DFT results

Calculations on a T-phase (P42/nmc) ZrO<sub>2</sub> (101) film with 6 layers of metal ions and vacuum on both sides (indexed to lattice parameters 3.6, 3.6 and 5.2 Å, clean slab, each 45 Å² surface cell containing 1 O vacancy and 2 Ga on second-cation-layer Zr sites) with r2SCAN+rVV10 (remark: not checked against measurements) yield a solution energy (taking up β-Ga2O3 and giving off monoclinic ZrO2) of 0.616 eV per Ga and a change on doping in the vacuum-level step (face near the dopants minus far face) of -0.20 eV.